First-principles data

zinc-blende GaAs (F-43m), interstitial H, charge 0, spin 1/2, about C3v symmetry, nucleus: As with 4 Ga at 2.43 to 2.46 Å, 3.63 Å from the atom with the most spin, mean of 3 alike by r²SCAN on HSE06 geometries (remark: this charge is never the stable one) → ⁷⁵As NQCC -13.5 MHz, atomic spin population (Voronoi partitioning) 0.011 electrons